First-principles data

| formula | system | functional | remark | Arrhenius activation energy of the reaction from the adsorbed state (250 °C) [eV] | log10 of the prefactor of the reaction from the adsorbed state in s⁻¹ (250 °C) | log10 of the rate constant of the reaction from the adsorbed state in s⁻¹ (250 °C) | log10 of the reverse rate constant in s⁻¹ (250 °C) | Arrhenius activation energy of desorption of the gaseous product (250 °C) [eV] | log10 of the prefactor of desorption of the gaseous product in s⁻¹ (250 °C) |
|---|---|---|---|---|---|---|---|---|---|
| amorphous HfO2 with 6.7 OH per nm² | reaction O-H* + InMe3 → O-InMe2* + CH4 (InMe3 = trimethylindium) at a full inhibitor layer of butanethiol (bound by BuSH + OH* → C4H9S* + H2O; 3.3 per nm²), less one molecule per cell,, 1.19 nm² cell, gas at 10 Pa | transition-state theory on r²SCAN+rVV10 | not checked against measurements; one patch of a glass that a learned potential made; with estimated vibrations | 0.72 | 13.2 | 6.2 | -3.6 | 0.07 | 12.9 |